Compound & Space group & Functional & Fermi-level DOS projected onto Ba 5d orbitals (per eV per Ba atom) & Fermi-level DOS projected onto Pd 4d orbitals (per eV per Pd atom) & Fermi-level DOS projected onto Au 5d orbitals (per eV per Au atom) \\
\hline
Ba3Pd2Au3 & Cmcm & DFT (r2SCAN) & 0.35 & 0.11 & 0.051 \\